Computed values

GaSbO4 (space group C2221) (on the lattice of GaAsO4) was studied in DFT (r2SCAN), where its mean distance to the closest neighbouring atom equals 1.847 angstrom and its average distance from the Sb site to its 4 nearest neighbors equals 1.881 angstrom.

Within DFT (r2SCAN), As1 Fe1 S4 (space group C2/m, no. 12) (remark: not the ground state; doubtful: it includes the strain energy of another functional's geometry) is found to have an E$_{form}$ of -0.25 eV/atom.